We ran LDA on the tungsten molybdenum niobium sulfide W2MoNbS8 (space group P-6m2) (remark: doubtful: it includes the strain energy of another functional's geometry) and found that its ΔE_f is -1.1 eV/atom.
We ran PBE+U on the calcium scandium nickel oxide Ca3ScNiO6 (space group R-3c) and found that its ΔE_f is -2.9 eV/atom.
When Ga2AlBP4 (space group Cm) is calculated with MACE-MPA-0 (machine-learned potential), the ΔE_f is -0.3 eV/atom.
We ran PBE+U on SrCo4O7 (space group C2/c) and found that its ΔE_f is -1.6 eV/atom.
When the cobalt platinum palladium silicide CoPtPd2Si4 (space group Pm) is calculated with LDA (remark: doubtful: it includes the strain energy of another functional's geometry), the ΔE_f is -0.7 eV/atom.
When the scandium indium gallium oxide ScInGa2O6 (space group Cm) is calculated with SevenNet-0+D3(BJ) (machine-learned potential), the ΔE_f is -2.2 eV/atom.
When ZrNbCN (space group P4/mmm) is calculated with GGA-PBE, the ΔE_f is -1.0 eV/atom.
When the lithium palladium gallium chloride LiPdGaCl6 (space group P-31c) is calculated with MACE-MPA-0 (machine-learned potential), the ΔE_f is -1.0 eV/atom.
Experimentally, GeS (Pnma) has a formation enthalpy of -69 kJ/mol, or -0.358 eV/atom (298 K). When GeS (space group Fm-3m) is calculated with GGA-PBE (remark: doubtful: it includes the strain energy of another functional's geometry), the ΔE_f is -0.2 eV/atom.
When the palladium germanide Pd2Ge (space group P6_3/mmc) is calculated with revTPSS (remark: doubtful: it includes the strain energy of another functional's geometry), the ΔE_f is -0.5 eV/atom.
We ran GGA-PBE on B1 In3 P6 Y2 (space group Cm) and found that its ΔE_f is -0.4 eV/atom.
We ran GGA-PBE on TiCrN (space group Cmmm) and found that its ΔE_f is -0.9 eV/atom.